- AlGa3P3Sb [Amm2, no. 38]: PET-OMAD-S (machine-learned potential) volume 22.2 Å³/atom
- HfScCu intermetallic [P4/nmm, no. 129]: vdW-DF2 volume 20.2 Å³/atom
- CrPb2 intermetallic [P6222, no. 180]: DFT (r2SCAN) (remark: not the ground state) volume 25.9 Å³/atom
- 2H-NbS2, biaxially strained by +2.4% in the (0001) plane: r2SCAN+rVV10 volume 20.2 Å³/atom
- Rh5Pt [P4/mmm]: DFT (r2SCAN) volume 14.0 Å³/atom
- TaNiSi (tantalum nickel silicide) [F-43m, no. 216], under 20 GPa: WC volume 13.6 Å³/atom
- Mg2Au2Ga [C2/m]: DFT-PBEsol volume 18.6 Å³/atom
- Br2Cs2K2O [I4/mmm, no. 139]: SCAN volume 35.4 Å³/atom